According to LAK, BaSr2MgO (P4/mmm) (remark: doubtful: the cell and its end members may not have kept one structure) has an energy relative to the composition-weighted average of Ba3MgO and Sr3MgO in their Pm-3m forms of 1.336 meV per atom.